First-principles data

Q: What does r²SCAN+rVV10 give for a free-standing (001) film of 6 cation layers cut from monoclinic (P21/c) ZrO2 (with 1 HCl taken up on each face per 27 Å² cell) (remark: not checked against measurements; sensitive to the arrangement of H)?
A: The magnitude of the difference between its faces' vacuum levels is 0.04 eV and the change in ionisation energy from the bare film (from the bulk band edge, mean of both faces) is 0.02 eV.

Task: estimate the PBEsol on r²SCAN+rVV10 geometries result for a free-standing HfO$_2$ slab (parent phase: tetragonal P42/nmc, orientation: (101), cation layers: 5) (indexing cell 3.6 Å × 3.6 Å × 5.2 Å, H$_2$O uptake of 2 per 45 Å² per side) (remark: not checked against measurements; it may have no barrier to the lower form; sensitive to the arrangement of H; only metastable).
Answer: magnitude of the difference between its faces' vacuum levels 0.01 eV

Q: What does HSE06 on r²SCAN+rVV10 geometries give for a free-standing Hf$_{0.5}$Zr$_{0.5}$O$_2$ slab (parent phase: tetragonal P42/nmc, orientation: (110), cation layers: 6) (planes indexed in a 3.6 × 3.6 × 5.2 Å lattice, alternating hafnium and zirconium planes, NH replacing oxygen at 1 site(s) per 26 Å² on each face) (remark: not checked against measurements; it may have no barrier to the lower form; sensitive to the arrangement of H; only metastable)?
A: The magnitude of the difference between its faces' vacuum levels is 0.01 eV and the change in ionisation energy from the bare film (from the bulk band edge, mean of both faces) is -1.17 eV.